First-principles data

When RhF3(01-12) with a Rh(111) overlayer is calculated with r2SCAN+rVV10, the d_min (film–substrate) is 2.21 Å and the interfacial dipole energy is -2.97 eV. We ran r2SCAN+rVV10 on Rb2HgO2(001) with a HfN(100) overlayer and found that its d_min (film–substrate) is 1.84 Å and its interfacial dipole energy is 0.992 eV. We ran r2SCAN+rVV10 on P21/m TaSe3(001) on F-43m CdSe(110) and found that its d_min (film–substrate) is 2.68 Å and its interfacial dipole energy is 0.682 eV. We ran r2SCAN+rVV10 on Bi2Te2S(0001) with an Ag(111) overlayer and found that its d_min (film–substrate) is 2.81 Å and its interfacial dipole energy is 0.336 eV. We ran r2SCAN+rVV10 on F-43m AlSb(110) on P41212 SiO2(100) and found that its d_min (film–substrate) is 1.71 Å. When Si(111) with an AlTi4N3(0001) overlayer is calculated with r2SCAN+rVV10, the d_min (film–substrate) is 2.48 Å and the interfacial dipole energy is 0.466 eV. When CuAlS2(101) with a 6H SiC(10-10) overlayer is calculated with r2SCAN+rVV10, the d_min (film–substrate) is 1.87 Å and the interfacial dipole energy is -0.0864 eV. We ran r2SCAN+rVV10 on ZnSe(110) with a Mg(0001) overlayer and found that its d_min (film–substrate) is 2.59 Å and its interfacial dipole energy is -0.431 eV. When CaAl4O7(100) with a MnPd(101) overlayer is calculated with r2SCAN+rVV10, the d_min (film–substrate) is 1.96 Å and the interfacial dipole energy is 2.20 eV. When Ca2PI(10-14) with an Al(100) overlayer, lattice match 4 is calculated with r2SCAN+rVV10, the d_min (film–substrate) is 2.37 Å and the interfacial dipole energy is 1.14 eV. We ran r2SCAN+rVV10 on Im-3m W(110) on Fm-3m K2PdCl6(111) and found that its d_min (film–substrate) is 2.47 Å and its interfacial dipole energy is -0.900 eV. When Ca4Sb2O(001) with a Sn(100) overlayer is calculated with r2SCAN+rVV10, the d_min (film–substrate) is 3.11 Å and the interfacial dipole energy is 0.707 eV.